DFT results

We ran B3LYP-D4/C-PCM with no outer waters on [VF(OH)(H₂O)₄]⁺(aq) (geometry: octahedral, multiplicity: 3) and found that its bond distance R(V–F) is 1.851 angstrom, its bond distance between vanadium and the hydroxyl oxygen is 1.844 angstrom, its shortest bond distance between vanadium and an aqua ligand is 2.111 angstrom and its longest V–O(aqua) distance is 2.146 angstrom.